Simulation summary

crystal	space group	system	method	remark	ΔEf [eV]
Re3MoO12	P4/mmm	neutral O vacancy (site 5 of 5), 32-atom cell, from the pure elements	DFT (PBEsol)	doubtful	3.27
ordered Zr0.25Ti0.75Si	#6	neutral Zr on the Ti site (Zr_{Ti}) (site 2 of 3), 32-atom supercell, referenced to the pure elements	DFT (LDA)	doubtful: it includes the strain energy of another functional's geometry	-0.36
MoW3S8	Imm2	neutral W vacancy (site 2 of 2), 24-atom cell, from the pure elements	r2SCAN+D3(BJ)-ATM	doubtful: it includes the strain energy of another functional's geometry	6.31
TaW3GeSi7	Cm	neutral W vacancy (site 1 of 3), 36-atom cell, from the pure elements	DFT (PBE)	-	3.37
BaLaAl2Si2	#191	neutral missing Si atom (V_{Si}), 36-atom supercell, referenced to the pure elements	SevenNet-0 (machine-learned potential)	-	0.17
InGa2As3	P3m1	neutral In-on-Ga antisite (site 2 of 2), 24-atom cell, from the pure elements	AM05	doubtful: it includes the strain energy of another functional's geometry	0.08
GaAl7As8	C2/m	neutral Al interstitial, 32-atom cell, from the pure elements	SevenNet-0 (machine-learned potential)	-	1.11
CdAs2	#98	neutral Cd interstitial (Cd_{i}), As-rich case, periodic cell with 24 atoms	DFT (PBEsol)	-	1.05
RbMgH3	Pm-3m	neutral H vacancy, 40-atom cell, from the pure elements	PET-OMat-S (machine-learned potential)	-	1.16
Cd6TeS3Se2	Cm	neutral Se vacancy (site 1 of 2), 36-atom cell, from the pure elements	PET-OMat-S+D3(BJ) (machine-learned potential)	-	2.25
In3AlN4	Pm	neutral Ar interstitial, 32-atom cell, from the pure elements	DFT (PBEsol)	-	5.62
Hf5Ga3	#193	neutral Ga interstitial (Ga_{i}), Ga-rich case, periodic cell with 32 atoms	MACE-MPA-0 (machine-learned potential)	-	-0.16
TlSe-type TlInSe2	-	neutral missing Se atom (V_{Se}), 32-atom supercell, referenced to the pure elements	PET-MAD-S 1.6 (machine-learned potential)	-	2.37
Ge11Si3	#1	neutral missing Ge atom (V_{Ge}) (site 1 of 11), Si-rich case, periodic cell with 42 atoms	DFT (PBEsol)	-	2.97
InBAl2Sb4	Pmm2	neutral Sb-on-Al antisite, 32-atom cell, from the pure elements	DFT (PBEsol)	-	1.65
Ni4AuCuSn2	#166	neutral missing Ni atom (V_{Ni}) (next to 1 Au, 3 Cu, 6 Ni and 4 Sn), 32-atom supercell, referenced to the pure elements	WC	doubtful: it includes the strain energy of another functional's geometry	0.27
InBP2	#160	neutral B on the P site (B_{P}) (4-fold site), 28-atom supercell, referenced to the pure elements	DFT (PBEsol)	-	0.93
Zr2OsCu	#123	neutral Zr on the Cu site (Zr_{Cu}), 32-atom supercell, referenced to the pure elements	PET-MAD-S 1.6 (machine-learned potential)	-	1.22
Na3AgIn2	Fd-3m	neutral Ag vacancy, 24-atom cell, from the pure elements	DFT (r2SCAN)	-	0.75
Pt3S2Se4	#164	neutral S on the Se site (S_{Se}) (site 2 of 2), 36-atom supercell, referenced to the pure elements	optB88-vdW	doubtful: it includes the strain energy of another functional's geometry	-0.42
In3Al3P4As2	#8	neutral missing P atom (V_{P}) (site 3 of 4), 36-atom supercell, referenced to the pure elements	WC	doubtful: it includes the strain energy of another functional's geometry	2.51
Ga3AlGeO8	Cm	neutral H interstitial, 26-atom cell, from the pure elements	DFT (r2SCAN)	doubtful: it includes the strain energy of another functional's geometry	2.01
CsVBr3	#194	neutral missing vanadium atom (Va_{V}), 30-atom supercell, referenced to the pure elements	MACE-MPA-0 (machine-learned potential)	not the ground state	-0.21
In2GaAlN4	Pm	neutral Ga vacancy, 32-atom cell, from the pure elements	PBE+D3(BJ)	doubtful: it includes the strain energy of another functional's geometry	6.85
Cs2PtCl3F3	#42	neutral missing Pt atom (V_{Pt}), 36-atom supercell, referenced to the pure elements	DFT (r2SCAN)	doubtful: the cell's symmetry or starting geometry may have kept it from a lower structure	5.64
MgNiH2	P4/mmm	neutral Ni vacancy, under +1% of biaxial strain in the (001) plane (on the ordered crystal's own axes), 32-atom cell, from the pure elements	vdW-DF-cx	doubtful: it includes the strain energy of another functional's geometry	0.23
KNaSb2O6	R3	neutral Na-on-K antisite, 40-atom cell, from the pure elements	LAK	doubtful: it includes the strain energy of another functional's geometry	0.26
Ta2NbWAl12	#47	neutral missing Ta atom (V_{Ta}), 32-atom supercell, referenced to the pure elements	DFT (PBE)	doubtful: it includes the strain energy of another functional's geometry	1.70
LiNbO3-type LiTaO3	-	neutral O interstitial (O_{i}), 40-atom supercell, referenced to the pure elements	optB88-vdW	doubtful: it includes the strain energy of another functional's geometry	1.26
ordered Si0.375Ge0.625	#111	neutral missing Ge atom (V_{Ge}) (next to 1 Ge and 3 Si), Si-rich chemical potentials, 32 atoms per supercell, biaxial ε∥ = -1% in (001)	MACE-MPA-0 (machine-learned potential)	-	2.42
ReO3-type WO3	-	neutral missing W atom (V_{W}), W-rich case, periodic cell with 32 atoms	vdW-DF	doubtful: it includes the strain energy of another functional's geometry	17.23
Y2ScAlN4	P2/m	neutral Y vacancy (site 1 of 2), 32-atom cell, from the pure elements	DFT (PBE)	-	8.13